| crystal | space group | case | method | result |
|---|---|---|---|---|
| C15 TaV₂ | Fd-3m | -1% [001] uniaxial strain | DFT (r2SCAN) | min. optical phonon freq. at Γ (imag. as negative) 134.6 cm^-1 |
| ZrSi₄C₅ | Imm2 | - | DFT-PBE | mass density 3.777 g/cm3; ⟨dNN⟩ 1.922 Å; lattice parameter a 3.177 Å; cell parameter along the b axis 16.34 Å; c-axis length 4.466 Å; mean bond length between the Zr site and its 4 nearest neighbours 2.167 Å |